1. Be1 F4 K2(010) (Pnma), outermost layer F, subsurface K₂BeF₂: r²SCAN outward relaxation of surface F atoms relative to the slab center -0.10 Å
2. β-WO₃(010) (Pbcn), outermost layer O, subsurface WO: r²SCAN outward relaxation of surface O atoms relative to the slab center -0.14 Å
3. Al2 Ba5 Cl1 In2 Ir1 O13(101̄0) (P6₃/mmc), outermost layer Ba₄Al₂O₃Cl, subsurface 2 O: r²SCAN outward relaxation of surface Al atoms relative to the slab center -0.46 Å, outward relaxation of surface Cl atoms relative to the slab center 0.58 Å
4. B3 Mo2(110) (Cmcm), outermost layer Mo, subsurface Mo and B: r²SCAN outward relaxation of surface Mo atoms relative to the slab center -0.33 Å
5. Sm1 Tl3(111) (Pm3̄m), outermost layer Sm1 Tl3, subsurface Sm1 Tl3: r²SCAN outward relaxation of surface Sm atoms relative to the slab center -0.19 Å, outward relaxation of surface Tl atoms relative to the slab center 0.21 Å
6. Mn1 Te2(010) (Pnnm), outermost layer Te, subsurface Mn: r²SCAN outward relaxation of surface Te atoms relative to the slab center 0.05 Å
7. Li3LaAs2 (P-3m1), (0001) surface, ending in half a plane of Li over Li and As: r²SCAN outward relaxation of surface Li atoms relative to the slab center -0.46 Å
8. K2SeBr6 (P4/mnc), (201) surface, ending in half a plane of Br over half a plane of Br, half a plane of K2Br2, half a plane of Br, Se, half a plane of Br and K2Br2: r²SCAN+rVV10 outward relaxation of surface Br atoms relative to the slab center -0.10 Å